isolated slab with 6 metal-atom layers built from bulk P21/c ZrO₂ in the (-111) orientation, no adsorbates, 1 Zr → Ta and 1 O → N per 44 Å² cell, dopants at the outermost cation layer | PBEsol on r²SCAN+rVV10 geometries (remark: not checked against measurements) | ΔE_sol for host + monoclinic TaON → doped host + monoclinic ZrO₂: 0.112 eV per Ta | vacuum-level offset of the doped film minus that of the undoped film (dopant-side face relative to the opposite face): -0.18 eV